Simulation summary

When Cu3SbSe3 (Pnma) is calculated with r²SCAN, the density is 6.28 g cm⁻³, the energy relative to competing phases is 31 meV/atom and the E_coh is 3.30 eV/atom.
We ran r²SCAN on the Ca2YNbO6 (11-3) surface (P21/c, #14) and found that its γ_surf is 1.22 J m-2.
When KSbO3 (R-3, #148) is calculated with HSE06, the calculated minimum vertical gap between the valence and conduction bands is 4.88 eV and the calculated band gap with SOC is 4.68 eV.
When the Mg4Ti5SnO16 (11-2) surface (Cm, #8) is calculated with r²SCAN, the γ_surf is 1.18 J m-2.
We ran the study of a defect (r²SCAN, against HSE06's band edges) on Ag_i in Cu2GeO3 (Cc, #9) and found that its formation energy of the defect with the Fermi level at mid-gap, under growth conditions that favour it is 1.67 eV and its midgap interstitial formation energy E_form relative to the elemental phase is 1.67 eV.
We ran r²SCAN on olivine-type Mg2SiSe4 and found that its volume is 23.4 A^3/atom.
When BiAl2Se4 (P4/nnc, #126) is calculated with the study of doping limits (r²SCAN, against HSE06's band edges), the n-type dopability limit below the conduction-band minimum (CBM) is 0.42 eV.
We ran r²SCAN+rVV10 on MoSb2O6 (Fmm2, #42) and found that its B0 is 52 GPa.